{"formula": "W (110), bare", "case": "tetrakis(dimethylamido)zirconium adsorbed on a full inhibitor layer of (dimethylamino)trimethylsilane (bound by SiMe3(NMe2) → SiC5H14N* + ½ H2; 2.0 per nm²), less one molecule per cell,, surface cell area 1.48 nm²", "xc": "r2SCAN+rVV10", "remark": "not checked against measurements", "molecular adsorption energy (negative if bound) [eV]": -2.33}
{"formula": "an isolated pair of neutral H and Ge atoms", "case": "lowest electronic state found, relative to the separate atoms", "xc": "scalar-relativistic PBE0", "remark": "not checked against measurements", "interaction energy (0.05 Å apart) [eV]": 6268.6, "interaction energy (0.07 Å apart) [eV]": 3936.4, "interaction energy (0.1 Å apart) [eV]": 2314.4, "interaction energy (0.125 Å apart) [eV]": 1621.0, "interaction energy (0.15 Å apart) [eV]": 1187.0, "interaction energy (0.2 Å apart) [eV]": 685.4}
{"formula": "surface reaction of acac ligands with adsorbed H₂O to adsorbed Hacac and OH on Mo(321)", "case": "Hacac: acetylacetone (enol), acac: acetylacetonate", "xc": "RPBE//rev-vdW-DF2", "activation barrier from the separately adsorbed reactants [eV]": 0.57}
{"formula": "CH3C(CH3)N adsorbed on Si-terminated hexagonal MoSi2(10-11)", "xc": "r2SCAN+rVV10//rev-vdW-DF2", "remark": "the same calculation in rev-vdW-DF2 missed its lab check", "formation energy (against CH4(g), NH3(g) and H2(g)) [eV]": 1.76}